DFT results

Mg3SnO [Pm-3m] / HSE06 with spin-orbit coupling / distance between the Fermi level and the nearest Weyl or Dirac point by HSE06 0.27 eV / separation of the Weyl points nearest the Fermi level by HSE06 0.00 Å⁻¹ / least gap on a sphere around the nearest Weyl or Dirac point by HSE06 0.043 eV / log10 of the conduction electrons per cm³ at 300 K by HSE06 20.4
TaAs [I41md] / HSE06 with spin-orbit coupling / distance between the Fermi level and the nearest Weyl or Dirac point by HSE06 0.01 eV / separation of the Weyl points nearest the Fermi level by HSE06 0.056 Å⁻¹ / least gap on a sphere around the nearest Weyl or Dirac point by HSE06 0.038 eV / log10 of the conduction electrons per cm³ at 300 K by HSE06 19.5
Cd8O7Te [Fm-3m] / HSE06 with spin-orbit coupling / distance between the Fermi level and the nearest Weyl or Dirac point by HSE06 0.01 eV / separation of the Weyl points nearest the Fermi level by HSE06 0.00 Å⁻¹ / least gap on a sphere around the nearest Weyl or Dirac point by HSE06 0.002 eV / log10 of the conduction electrons per cm³ at 300 K by HSE06 19.5